DFT results

r²SCAN+rVV10 on r²SCAN geometries run on Cu (space group Fm-3m), decohesion at a (111) layer of interstitial hydrogen atoms, H coverage 6.03 atoms nm⁻² or 1 per 3 primitive 1×1 cells, no net cell charge, cleavage through a 2.06 Å interlayer gap (remark: not checked against measurements) finished: relaxed cleavage energy (sum over both faces) = 3.00 J m⁻²